Within HSE06, lanthanum molybdenum oxide (LaMoO3) in #62 is found to have a calculated band gap of 2.59 eV. AgAsSe in #60 was studied in r2SCAN, where its calculated band gap equals 0.23 eV. Within HSE06, Ca2H3Cl in #164 is found to have a calculated band gap of 2.56 eV. ScPdSn in P-62c was studied in r2SCAN, where its calculated band gap equals 0.00 eV. cesium thallium fluoride (Cs3TlF6) in #139 was studied in r2SCAN, where its calculated band gap equals 3.92 eV. Within HSE06, Ca3ZrSi2O9 in #14 is found to have a calculated band gap of 6.33 eV. Within HSE06, Sr3SbBO3 in #194 is found to have a calculated band gap of 2.93 eV. MgHgSn2As4 in I-4 was studied in G0W0 with spin-orbit coupling, where its calculated band gap equals 0.31 eV.